Calculated properties

* α-manganese(IV) fluoride, temperature: 300: r²SCAN+U four-phonon scattering fraction for heat-carrying modes at 300 K from the Boltzmann transport equation with r2SCAN+U 17 %, phonon mean free path at 50% cumulative lattice thermal conductivity at 300 K (BTE, r2SCAN+U) 25.9 nm